the Ru2Mg3 (100) surface (P4_132, No. 213) (Mg termination above Ru) was studied in DFT-r2SCAN, where its outward shift δz of outer Mg atoms with respect to mid-slab equals 0.06 Å.
Within DFT-r2SCAN, the Y3Si6N11 (100) surface (P4bm, No. 100) (N termination above Si) is found to have an outward shift δz of outer N atoms with respect to mid-slab of -0.02 Å.
Within DFT-r2SCAN, the gamma-Si3N4 (111) surface (Fd-3m, No. 227) (a half-occupied layer of Si termination above Si and 4 N) is found to have an outward shift δz of outer Si atoms with respect to mid-slab of -0.04 Å.
the Nd(NH2SO3)3·2H2O (01-1) surface (P-1, No. 2) (O (out of HO) termination above H, H (out of HO) and HSO) was studied in r²SCAN+rVV10, where its outward shift δz of outer O atoms with respect to mid-slab equals 0.01 Å.
Within DFT-r2SCAN, the (110) surface of Pd3S (Cmcm) (ending in Pd over S, Pd and 2 Pd) is found to have an outward shift δz of outer Pd atoms with respect to mid-slab of -0.16 Å.
Within DFT-r2SCAN, the Pb2Ti6O (10-10) surface (P-3m1, No. 164) (TiPb termination above 2 Ti) is found to have an outward shift δz of outer Ti atoms with respect to mid-slab of -0.09 Å and an outward shift δz of outer Pb atoms with respect to mid-slab of 0.12 Å.
the VSb2O5 (001) surface (Pnma, No. 62) (a half-occupied layer of O termination above a half-occupied layer of Sb, a half-occupied layer of V, a half-occupied layer of O, a half-occupied layer of O, O, a half-occupied layer of O, a half-occupied layer of V, a half-occupied layer of Sb, 2 Sb, V, 2 O, a half-occupied layer of O and 4 O) was studied in r²SCAN+U, where its outward shift δz of outer O atoms with respect to mid-slab equals -0.07 Å.
the Ag3SbS4 (010) surface (Pmn2_1, No. 31) (2 S termination above 2 Ag) was studied in DFT-r2SCAN, where its outward shift δz of outer S atoms with respect to mid-slab equals 0.11 Å.
the V2ZnNa2O7 (100) surface (P-42_1m, No. 113) (NaO termination above VO) was studied in DFT-r2SCAN, where its outward shift δz of outer O atoms with respect to mid-slab equals -0.11 Å and its outward shift δz of outer Na atoms with respect to mid-slab equals -0.16 Å.
Within r²SCAN+rVV10, the Sb3AsSe6 (10-1) surface (P2_1/m, No. 11) (Se termination above Sb) is found to have an outward shift δz of outer Se atoms with respect to mid-slab of -0.04 Å.
Within r²SCAN+rVV10, the C2H2F3KO4S (101) surface (P2_1/c, No. 14) (F (out of KHSF) termination above C (out of COF), a half-occupied layer of F, OF (out of COF), H, C, 2 O, O, KHSF, KHS (out of KHSF) and O) is found to have an outward shift δz of outer F atoms with respect to mid-slab of -0.50 Å.
The (010) surface of Y4TiO4Se4 (C2/m) (ending in Se (out of Y4TiO4Se4) over Y4TiO4Se3 (out of Y4TiO4Se4) and Y4TiO4Se4) was studied in DFT-r2SCAN, where its outward shift δz of outer Se atoms with respect to mid-slab equals -0.15 Å.